Formula & Space group & Method & Average volume per atom [Å³ per atom] \\
\hline
AgGaGe5 & P4/mmm & PBEsol & 19.0 \\
ordered Cs0.5Rb0.5AgBr0.5Cl1.5 & Cm & r2SCAN & 32.3 \\
beryllium telluride & R-3m & MACE-MPA-0+D3(BJ) (machine-learned potential) & 23.0 \\
Ti2GeN & P63/mmc & r²SCAN+SOC & 12.7 \\